formula  symmetry  theory  result
Li4Cd2Sn2SeS7  P1  r²SCAN+rVV10  shear modulus 13 GPa; Young's modulus 34 GPa
Na2ZnNiO4  P2/c  r2SCAN  bulk modulus 130 GPa
silver hydrogen fluoride (AgHF2)  P-6m2  r2SCAN  volume 13.1 Å³/atom
Li31MnO8Cl16  P4mm  r2SCAN  largest atomic moment 4.10 μB; magnetisation 0.09 T
Mn3Po(SeO3)8  P-1  HSE06  computed band gap 2.52 eV
La4LuON4  C2/m  r²SCAN+rVV10  density 7.83 g/cm³; energy above competing phases 50 meV/atom; cohesive energy 6.37 eV/atom; states at Fermi level 0.17 per eV per atom
MgTiN2  R-3m  PBEsol  net magnetic moment 0.00 μB/atom
Y2Nb3Ge4  Pnma  r2SCAN  density 7.29 g/cm³; energy above competing phases -84 meV/atom; cohesive energy 5.60 eV/atom; states at Fermi level 0.33 per eV per atom